DFT results

Ti₂In₅ in P4/mbm, niobium substituting for titanium, 1 of 8 replaced
functional: r²SCAN
lattice constant a: 10.03 Å
lattice constant c: 2.990 Å
mean distance from the doped site to its 12 nearest neighbours: 3.018 Å
change in volume per atom: 0.034 %

Na₆S₂O₉ in I4/mmm, neutral oxygen vacancy defect (6-fold site), 34-atom supercell, referenced to the pure elements
functional: GGA-PBEsol
defect formation energy: 5.0 eV

Ca₃Cu₇MgZn in R3̄m
functional: r²SCAN
lattice constant a: 5.291 Å
lattice constant c: 50.22 Å
density: 5.359 g/cm³
mean distance to the nearest neighbour: 2.670 Å
mean distance from Mg to its 12 nearest neighbours: 2.862 Å

Ti₂Ni in Fd3̄m, lutetium substituting for titanium (14-fold site), 1 of 16 replaced
functional: GGA-PBEsol
substitution energy: 0.4 eV